{"compound": "10H-ZnS", "space_group": "P63mc", "system": "+1.5% biaxial strain in the (11-20) plane", "method": "DFT (PBEsol)", "lowest optical phonon at the zone centre (negative if imaginary) [cm⁻¹]": 27.07, "mean electronic relative permittivity": 6.098, "long-wavelength refractive index (mean over directions)": 2.469, "lab value": "unstrained ZnS (zincblende, F-43m): electronic permittivity = 5.15, refractive index = 2.37 (average index)"}